Calculated properties

revTPSS gives TaSe2 (R-3m) a calculated energy gap of 0.00 eV. In the lab, TaSe2 (phase not stated) shows a band gap of 0 eV (a metal, no gap).